Simulation summary

Compound, Symmetry, System, Functional, Result
RuCoPtSi6, #156, [1-100]–[0001] shear strain: +2.25%, GGA-PBEsol, average nearest-neighbor distance ⟨dNN⟩ 2.344 Å; shortest Co–neighbor distance in the first coordination shell 2.236 Å; maximum distance from Co to its first-shell neighbors 2.376 Å
In5P2Sb3, #44, "+2% strain along the [010] axis, no transverse cell relaxation", r²SCAN, average nearest-neighbor distance ⟨dNN⟩ 2.666 Å; shortest P–neighbor distance in the first coordination shell 2.582 Å; maximum distance from P to its first-shell neighbors 2.636 Å
GeBiInSe4, -, sheet, GGA-PBE, average nearest-neighbor distance ⟨dNN⟩ 2.766 Å; vertical distance between the top and bottom atoms 10.40 Å; unit cell dimension a 4.037 Å; Se-site bond distance averaged over the first neighbor shell 2.919 Å
W2MoTe2SSe3, -, "two-dimensional (2D) nanosheet, ε_biax = -1.5% in plane", GGA-PBE, average nearest-neighbor distance ⟨dNN⟩ 2.534 Å; vertical distance between the top and bottom atoms 3.934 Å; shortest Se–neighbor distance in the first coordination shell 2.529 Å; maximum distance from Se to its first-shell neighbors 2.550 Å